Simulation summary

Within r2SCAN+rVV10, the reaction O-H* + RuO4 → O-RuO3(OH)* at a full inhibitor layer of octylphosphonic acid (bound by OctPO3H2 + OH* → PC8H18O3* + H2O; 4.1 per nm²), less one molecule per cell, on amorphous SiO2 with 4.1 OH per nm² (1.45 nm² cell) (remark: an unconfirmed saddle; one patch of a glass that a learned potential made; the reference layer relaxed to a lower form; the slab has a lower form) is found to have a Bader charge of the reacting H atom at the transition state of 0.65 e and a Bader charge of the reacting Ru atom at the transition state of 2.44 e.